Task: estimate the DFT-r2SCAN result for InGaZnO4 (R3m) with Ta on 11.1% of the Zn sites (1.4×10²¹ cm⁻³) (crystal with Ga and Zn in separate layers, periodic array of neutral dopants, at the undoped r2SCAN lattice, site symmetry m, no spin-orbit coupling) (remark: not checked against measurements; another form is close in energy, and other methods may prefer it).
Answer: penetration of the Fermi level into the conduction band 1.828 eV

Task: estimate the harmonic transition-state theory on r2SCAN+rVV10//rev-vdW-DF2 result for the reaction TaCp2(NH)* → TaCp2* + NH* on N-terminated ε-TaN(10-11) (remark: the same calculation in rev-vdW-DF2 missed its lab check on barriers).
Answer: decadic logarithm of the forward rate coefficient in s⁻¹ at 200 °C 2.7, decadic logarithm of the forward rate coefficient in s⁻¹ at 300 °C 4.6, decadic logarithm of the forward rate coefficient in s⁻¹ at 400 °C 5.9 and log10 of the reverse reaction rate per site in s⁻¹ at unit coverages and 300 °C 0.5

Task: estimate the r2SCAN-D4//ωB97X-D3(BJ) result for an intermediate of the gas-phase silylation Rh(MeCp)(chd) + SiH4 → Rh(SiH3)(chd) + MeCpH (singlet, whose only reacting bonds are the old Rh-C and the new Rh-Si, off the path; MeCpH: 1-methylcyclopentadiene, chd: 1,3-cyclohexadiene) (remark: not checked against measurements).
Answer: ΔH(298 K) relative to separated reactants -24.3 kJ mol⁻¹

Q: What does B3LYP-D4/C-PCM give for the second intermediate in the aqueous cleavage of the Si-Ge bond of Si(OH)2-Ge on an edge of a ten-atom cage cut from silicon and capped with H, as on a (100) face, with Si elsewhere (a cluster model of SiGe) by F⁻ (3 further explicit waters, etchant at 1 mol/L, associative path; at this point: with the bond broken and a new group on the center)?
A: The Si(central)–Ge(leaving) bond length is 4.261 Å, the interatomic distance between Si and F in the new bond is 1.630 Å and the angle θ between the newly formed bond and the bond to the leaving group (LG) is 97 °.